r2SCAN meta-GGA run on Lu7P3S6 in P-31m finished: bulk modulus K = 66 GPa
r2SCAN meta-GGA run on CuLuSi in P63mc finished: bulk modulus K = 102 GPa
r2SCAN meta-GGA run on Al3Ru2Re3V2 in R-3m, no spin finished: bulk modulus K = 256 GPa
r²SCAN+rVV10 run on Bi2MgSrRb2 in Pmc21 finished: bulk modulus K = 22 GPa